{"formula": "rutile-type TiO2", "case": "film orientation (111), coherent with IrO2 substrate, space group Cm (No. 8), ideal rutile basis with a ≤ b, single domain, temperature 0 K, constant strain", "xc": "PBEsol", "remark": "the same calculation in r2SCAN+rVV10 missed its lab check; functionals disagree on whether it's polar; the cell is polar, so this may be a frozen ferroelectric's response; its symmetry isn't settled; undoped rutile TiO2 comes out much too soft", "out-of-plane dielectric constant between fields of ±1 MV/cm": 246, "field-induced polarization perpendicular to the film at 1 MV/cm, for the stiffer field polarity [μC/cm2]": 20.34, "ESD (1 MV/cm, field normal to film, stiffer sense) [J/cm³]": 8.71}
{"formula": "SrTiO3 (perovskite, 8 f.u. cell, 2 La in place of Sr, 2 Al in place of Ti)", "case": "one quasi-random cell, stress-free, space group Amm2, pseudocubic axes a ≤ b ≤ c, single domain at 0 K and fixed strain", "xc": "r²SCAN+rVV10 with PBEsol's Born charges and ε∞", "remark": "this method missed its lab check; functionals disagree on whether it's polar; omits the quantum motion that keeps real SrTiO3 non-polar", "large-signal permittivity along a over ±1 MV/cm": 125, "dielectric polarisation induced along a by a 1 MV cm⁻¹ field [μC/cm2]": 11.01, "stored energy density ∫E dP from 0 to 1 MV/cm along a [J/cm³]": 4.00}
{"formula": "TiO2 in the rutile structure with Mg on 1 of the Ti sites and 1 O site left vacant in 8 formula units", "case": "single-domain (110) thin film coherent with RuO2, at 0 K and constant strain, energetically preferred among sampled configurations, P1 structure, axes a ≤ b of the rutile parent cell", "xc": "PBEsol", "remark": "the same calculation in r2SCAN+rVV10 missed its lab check; for one orientation of the dopants; the cell is polar, so this may be a frozen ferroelectric's response; undoped rutile TiO2 comes out much too soft", "out-of-plane dielectric constant between fields of ±1 MV/cm": 108, "field-induced polarization perpendicular to the film at 1 MV/cm, for the stiffer field polarity [μC/cm2]": 7.44, "ESD (1 MV/cm, field normal to film, stiffer sense) [J/cm³]": 3.50}
{"formula": "Zr-doped SrTiO3 perovskite (1 Zr replacing Ti per 4 f.u.)", "case": "(110)-oriented film under 0% epitaxial strain, P1 symmetry, pseudocubic axes a ≤ b, monodomain at 0 K and fixed strain", "xc": "PBEsol", "remark": "the same calculation in r2SCAN+rVV10 missed its lab check; for one orientation of the dopants; seems to include a switch that may be irreversible; the cell is polar, so this may be a frozen ferroelectric's response; omits the quantum motion that keeps real SrTiO3 non-polar", "out-of-plane dielectric constant between fields of ±1 MV/cm": 249, "field-induced polarization perpendicular to the film at 1 MV/cm, for the stiffer field polarity [μC/cm2]": 5.70, "ESD (1 MV/cm, field normal to film, stiffer sense) [J/cm³]": 2.71}